formula & case & method & remark & pseudocubic lattice parameter, shortest axis [angstrom] & intermediate pseudocubic lattice parameter [angstrom] & longest pseudocubic lattice constant [angstrom] \\
\hline
monoclinic P21/c ZrO$_{2}$ with uncompensated V_O on 3.12% of the O sites & clamped to the polar phase's (001) plane at -2% biaxial strain, in its own lowest orientation, Zr32O62 cell & DFT (LDA) & not checked against measurements & 4.917 & 5.108 & 5.305 \\
Cd-doped, O-deficient tetragonal ZrO$_{2}$ (P42/nmc) with Cd on 3.12% of cation sites and compensating vacancies on 1.56% of O sites & stress-free, one quasi-random Zr31CdO63 cell & DFT-PBEsol & not checked against measurements & 5.076 & 5.076 & 5.174 \\
O-deficient, Gd-doped monoclinic Hf$_{0.5}$Zr$_{0.5}$O$_{2}$ (P21/c), 12.5% of cation sites holding Gd and 3.12% of O sites empty for charge neutrality & clamped to the polar phase's (001) plane at +2% biaxial strain, in its own lowest orientation, one quasi-random Hf14Zr14Gd4O62 cell & DFT (LDA) & not checked against measurements & 5.131 & 5.144 & 5.310 \\
m-ZrO$_{2}$ (P21/c) & clamped to the polar phase's (111) plane at +3% biaxial strain, in its own lowest orientation & r2SCAN+rVV10 & not checked against measurements & 4.997 & 5.160 & 5.363 \\
tetragonal HfO$_{2}$ in P42/nmc with Al at 12.5% and Ti at 6.25% of the cation sites and O vacancies at 3.12% of the O sites for charge neutrality & stress-free, one quasi-random Hf26Al4Ti2O62 cell & DFT (r2SCAN) & not checked against measurements; the tetragonal cell is distorted, and is tetragonal only on average & 5.026 & 5.032 & 5.180 \\
O-deficient, Lu-doped monoclinic Hf$_{0.5}$Zr$_{0.5}$O$_{2}$ (P21/c), 6.25% of cation sites holding Lu and 1.56% of O sites empty for charge neutrality & clamped to the polar phase's (001) plane at 0% biaxial strain, in its own lowest orientation, one quasi-random Hf15Zr15Lu2O63 cell & r2SCAN+rVV10 & not checked against measurements & 5.051 & 5.255 & 5.280 \\
Fe-doped Pbcn HfO$_{2}$ (18.8 cat.% Fe) with compensating O vacancies on 4.69% of O sites & stress-free, one quasi-random Hf26Fe6O61 cell & DFT (r2SCAN) & not checked against measurements & 4.867 & 5.198 & 5.709 \\
Gd,Nb co-doped antipolar orthorhombic Pbca HfO$_{2}$ with 6.25% Gd and 6.25% Nb on the cation sites & stress-free, one quasi-random Hf28Gd2Nb2O64 cell & DFT-PBEsol & not checked against measurements & 5.008 & 5.062 & 5.227 \\
Pb:ZrO$_{2}$ in the antipolar Pbca phase, 3.12 cation% Pb, with compensating V_O on 1.56% of O sites & stress-free, one quasi-random Zr31PbO63 cell & DFT-PBEsol & not checked against measurements & 5.017 & 5.093 & 5.263 \\
tetragonal (P42/nmc) Hf$_{0.5}$Zr$_{0.5}$O$_{2}$ with uncompensated O vacancies on 1.56% of the O sites & clamped to the polar phase's (001) plane at 0% biaxial strain, in its own lowest orientation, one quasi-random Hf16Zr16O63 cell & DFT (r2SCAN) & not checked against measurements & 5.052 & 5.071 & 5.264 \\
Pca2₁ ZrO$_{2}$ with 3.12% Ba on cation sites, compensated by vacancies on 1.56% of O sites & clamped to the polar phase's (001) plane at -3% biaxial strain, in its own lowest orientation, one quasi-random Zr31BaO63 cell & DFT (LDA) & not checked against measurements & 4.867 & 5.075 & 5.290 \\
non-polar orthorhombic (Pbcn) Hf0.5Zr0.5O2 with Ti on 6.25% of the cation sites & clamped to the polar phase's (001) plane at 0% biaxial strain, in its own lowest orientation, one quasi-random Hf15Zr15Ti2O64 cell & r2SCAN+rVV10 & not checked against measurements & 5.019 & 5.243 & 5.582 \\